Calculated properties

crystal, space group, system, theory, remark, result
isolated neutral Cu–Mo atom pair, -, "energies in the center-of-mass system, classical scattering by the repulsive branch of the lowest state identified", scalar-relativistic LDA, not checked against measurements, diffusion cross section at 100 eV 3.85 Å²; diffusion cross section at 300 eV 2.44 Å²; diffusion cross section at 1000 eV 1.38 Å²; diffusion cross section at 3000 eV 0.748 Å²
isolated He atom on free-standing pristine single-layer 1H-WSe2, -, -, r2SCAN+rVV10, r2SCAN+rVV10 missed its lab check on the few such cases measured; the top may be in a higher spin state, energy of the penetration transition state with respect to the free gas 5.06 eV; translocation barrier measured from the physisorption minimum 5.07 eV; energy barrier from the in-pore well to the highest point of the permeation path 0.33 eV
the gas-phase dissociative ionization e⁻ + Ge(SH) → Ge + SH⁺ + 2 e⁻, -, -, B2GP-PLYP-D3(BJ)//ωB97X-D3(BJ), not checked against measurements; an atom's spin-orbit lowering may be too small, thermochemical threshold at 0 K 13.61 eV
cubic CaF2, Fm-3m, "As_Ca, chemical potentials referenced to the elemental phases", r2SCAN with HSE06 band edges, not checked against measurements, midgap formation energy 8.49 eV; favored charge state for the Fermi level at the gap center 1 e
gaseous MoF5Cl⁻, -, "doublet, anion of: chloropentafluoromolybdenum", ωB97X-D3(BJ), -, zero-point vibrational energy (ZPVE) 0.322 eV; lowest harmonic vibrational frequency 98 1/cm; ω_max (harmonic) 684 1/cm
ZrO2 with the monoclinic P21/c structure and dual cation substitution by Al (9.38%) and V (9.38%), -, "fully relaxed, single Zr26Al3V3O64 SQS", r2SCAN+rVV10, -, mean Born dynamical charge of Al 3.32 e; mean Born dynamical charge of Zr 5.35 e; mean Born dynamical charge of V 5.40 e; mean Born dynamical charge of O -2.58 e
β-Si3N4, -, "Zr_Si, total magnetic moment 1 μB for q = -1 and 0 μB for q = -2", HSE06, "such barriers missed their lab check, and real ones can be far lower", "classical activation energy for electron capture at charge -1, from the CC diagram 0.07 eV; electron capture barrier from Marcus theory (initial charge state -1) 0.09 eV"
alpha-Al2O3, R-3c, "Ru_Al, total magnetic moment 1 μB for q = 0 and 0 μB for q = -1", HISS, such values missed their lab check, "Franck–Condon shift dFC in charge state 0, from the geometry of charge state -1 1.15 eV; Huang–Rhys factor on the q = 0 potential energy surface, starting from the q = -1 structure 13; effective vibrational quantum ħΩ at charge 0 along the generalized coordinate Q between charge states 0 and -1 79 meV; Franck–Condon shift dFC in charge state -1, from the geometry of charge state 0 1.13 eV; Huang–Rhys factor on the q = -1 potential energy surface, starting from the q = 0 structure 13; effective vibrational quantum ħΩ at charge -1 along the generalized coordinate Q between charge states 0 and -1 77 meV"